According to r2SCAN meta-GGA, Oᵢ (q = 0) in La₄RhPd (P4/mcc) (supercell of 24 atoms) (remark: doubtful: the average over energy may be far from the value at the Fermi level itself, and can even change the other way) has a density of states N(E) averaged over approximately EF ± 0.4 eV of 1.025 states/eV per atom.
According to DFT (PBEsol), La₂Pt₃AgGe₄ (P4̄m2) has a density of states N(E) averaged over approximately EF ± 0.4 eV of 0.469 states/eV per atom.
According to MS0, Ti₇WSn₂C₄P₂ (Aem2) (dopants far apart) has a density of states N(E) averaged over approximately EF ± 0.4 eV of 0.408 states/eV per atom.
According to HSE06 hybrid DFT, Bi_Ti (site 2 of 2) in Zr₄Ti₃N₇ (P1̄) (substitution level 1/6) has a density of states N(E) averaged over approximately EF ± 0.4 eV of 0.281 states/eV per atom.
At the r2SCAN meta-GGA level, Ti₂Co₄Al₃ (P3̄m1) shows a density of states N(E) averaged over approximately EF ± 0.4 eV of 0.408 states/eV per atom, a spin polarization around the Fermi energy of 30.36 % and a largest local spin magnetic moment μ_spin of 1.297 Bohr magnetons.
At the r2SCAN+D3(BJ) level, Se_S (site 4 of 5) in ZrMo₃S₅Te₃ (P3m1) (substitution level 1/20) shows a density of states N(E) averaged over approximately EF ± 0.4 eV of 0.204 states/eV per atom, a spin polarization around the Fermi energy of 24.15 %, a net spin magnetic moment per cell of 3.256 Bohr magnetons and a largest local spin magnetic moment μ_spin of 0.347 Bohr magnetons.
At the HSE06 hybrid DFT level, Ta7Mo (P-1) shows a density of states N(E) averaged over approximately EF ± 0.4 eV of 0.970 states/eV per atom.
According to DFT-LDA, Hg substituting for Al in Ti3ZnAl (C2/c) (1 in 6) has a density of states N(E) averaged over approximately EF ± 0.4 eV of 0.980 states/eV per atom.